Simulation summary

At the PBEsol+SOC level, AlB2-type plutonium diboride (under uniaxial strain of +1% in the [0001] direction) (remark: not the ground state) shows an average DOS within approximately ±0.2 eV of the Fermi level of 1.335 states/eV per atom, a largest on-site spin moment of 3.155 Bohr magnetons and a maximum absolute site-resolved orbital moment m_orb of 1.718 Bohr magnetons.
According to LDA (VWN), rutile NbO2 (P42/mnm) has an average DOS within approximately ±0.2 eV of the Fermi level of 0.497 states/eV per atom.
At the mBEEF level, Ti5Ir3Ga2 (P3m1) shows an average DOS within approximately ±0.2 eV of the Fermi level of 0.989 states/eV per atom.
At the SG4 level, B4N2PAs (Pmm2) shows an average DOS within approximately ±0.2 eV of the Fermi level of 0.028 states/eV per atom.